Simulation summary

The reaction H* + H* → H2(g) (recombinative desorption) at the two atoms of one dimer (Si-H and Si-H) on H-terminated Si(001)-(2×1) (2.36 nm² cell) was studied in transition-state theory on r2SCAN+rVV10 (remark: this method missed its lab check on barriers), where its log10 of the rate coefficient for crossing the barrier, in s⁻¹, at 400 °C equals -6.2, its log10 of the rate coefficient for crossing the barrier, in s⁻¹, at 600 °C equals -1.7, its log10 of the rate coefficient for crossing the barrier, in s⁻¹, at 800 °C equals 1.1 and its log10 of the rate coefficient for crossing the barrier, in s⁻¹, at 1000 °C equals 3.1.

The reaction O-GaMe2* + H2O + H2O → O-GaMe(OH)* + CH4 + H2O (co-reactant's ligand exchange; following O-H* + GaMe3 → O-GaMe2* + CH4; the grafted Ga is bonded to one O and one OH of the surface) on hydroxylated α-cristobalite SiO2(101) with 4.9 single silanols per nm² (1.63 nm² cell) was studied in transition-state theory on ωB97M-V//r2SCAN+rVV10 (remark: r2SCAN+rVV10 missed its lab check on barriers), where its log10 k (s⁻¹) for barrier crossing from the adsorbed state, 100 °C equals -4.0, its log10 k (s⁻¹) for barrier crossing from the adsorbed state, 200 °C equals -0.5, its log10 k (s⁻¹) for barrier crossing from the adsorbed state, 300 °C equals 1.8 and its log10 k (s⁻¹) for barrier crossing from the adsorbed state, 400 °C equals 3.4.

The reaction O-H* + AlCl3 → O-AlCl2* + HCl (first ligand exchange) on Ge(100)-(2×1), with one OH and one H on each dimer, and every OH on the same side of the row (1.28 nm² cell) was studied in transition-state theory on RPBE//r2SCAN+rVV10 (remark: r2SCAN+rVV10 missed its lab check on barriers; the products lie above the transition state), where its log10 k (s⁻¹) for barrier crossing from the adsorbed state, 100 °C equals 0.1, its log10 k (s⁻¹) for barrier crossing from the adsorbed state, 200 °C equals 2.7, its log10 k (s⁻¹) for barrier crossing from the adsorbed state, 300 °C equals 4.4 and its log10 k (s⁻¹) for barrier crossing from the adsorbed state, 400 °C equals 5.6.

The reaction P (second layer) + Ge (top layer) → P (top layer) + Ge (second layer) (direct exchange between the top two layers; the two bonded atoms swap places directly, with no adatom or vacancy to help) on clean Si(001)-2×1, with its top layer of Ge (2.36 nm² cell) was studied in transition-state theory on rev-vdW-DF2//r2SCAN+rVV10 (remark: not checked against measurements), where its log10 of the rate coefficient for crossing the barrier, in s⁻¹, at 400 °C equals 0.9, its log10 of the rate coefficient for crossing the barrier, in s⁻¹, at 600 °C equals 3.7, its log10 of the rate coefficient for crossing the barrier, in s⁻¹, at 800 °C equals 5.5 and its log10 of the rate coefficient for crossing the barrier, in s⁻¹, at 1000 °C equals 6.7.